Simulation summary

Crystal & Case & Functional & A$_{iso}$(¹³C) [MHz] & b(¹³C) (where A∥ = a + 2b) [MHz] & net spin within the atom's Voronoi cell [electrons] & l = 0 projected spin population in the atom's PAW sphere [electrons] & p-orbital spin population in the atom's PAW sphere [electrons] \\
\hline
4H-SiC & Be$_{\mathrm{Si}}$–P$_{\mathrm{Si}}$ pair, 4H polytype, charge 0, spin 1/2, on the hexagonal site of Si and the quasi-cubic site of Si, about C1 symmetry, nucleus: C with 4 Si at 1.89 to 1.90 Å, 2.96 Å from the atom with the most spin & HSE06 & 12.3 & 6.88 & 0.060 & 0.003 & 0.037 \\